- RbK2Cu3AsP (No. 160): HSE06 calculated Eg 2.08 eV
- V3Mo3Al2C4 (No. 156), same cell size and shape as Ta3Mo3Al2C4: HSE06 calculated Eg 0.00 eV
- Pt3MgO6 (No. 65): HSE06 calculated Eg 1.29 eV
- Ba2ZrGeO6 (No. 225): r²SCAN+rVV10 calculated Eg 4.59 eV
- SnGeSSe (No. 160), +4.5% biaxial strain parallel to (0001), zero out-of-plane strain: r²SCAN0 calculated Eg 1.61 eV
- Ag2HOCl (No. 99): HSE06+D3(BJ) calculated Eg 1.33 eV
- In4Ga3P3As4 (No. 160), under uniaxial strain of -3% in the [0001] direction: LDA (remark: doubtful: the gap is so narrow that the bands may be crossed or inverted) calculated Eg 0.12 eV
- MgZnTe2 (P-4m2): LDA calculated Eg 1.37 eV